Computed values

crystal; system; theory; remark; result
neutral Ne atom interacting with a neutral Ag atom in vacuum; lowest-energy electronic solution found, vs. two non-interacting atoms; scalar-relativistic ωB97M-V; not checked against measurements; "interatomic potential at 1.8 Å 2.449 eV; interatomic potential at 2 Å 1.121 eV; interatomic potential at 2.2 Å 0.532 eV; interatomic potential at 2.4 Å 0.259 eV; interatomic potential at 2.6 Å 0.127 eV; interatomic potential at 2.8 Å 0.061 eV"
TiN(001)/amorphous HfO2/TiN(001) structure with its oxygen content raised by 5.2 atoms per nm²; interface ID: 2; DFT-HSE06; "one small model of the interface; this method failed its lab check"; E_CBM(oxide) − EF 3.01 eV